Computed values

Calculations on the initial uptake of tricarbonyl(trimethylenemethane)ruthenium after the inhibitor trimethoxy(propyl)silane (100 Pa; a full layer wherever it stays) on bare Ru(0001) vs. methylated a-SiO2 as a SiOCH model (2.8 nm⁻² Si-CH3, 1.4 nm⁻² OH) (under 10 Pa of precursor) with transition-state theory on optB88-vdW//r²SCAN+rVV10 (no better than guessing on published processes) (remark: r2SCAN+rVV10 missed its lab check on sticking probabilities; first steps on ideal surfaces, not a film's selectivity; one patch of a glass that a learned potential made; the slab may have a lower form; this approach missed its lab check on selectivity; uptake on Ru(0001) may be too high; uptake on SiOCH may be too low) yield a log10(R_Ru(0001)/R_SiOCH) for uptake at 150 °C of 0.3.